Computed values

formula, space group, case, theory, substitution energy [eV]
Cd6S5Se, Cm, "Zn_{Cd} (site 1 of 6), 1 of 18 replaced", r2SCAN, -0.3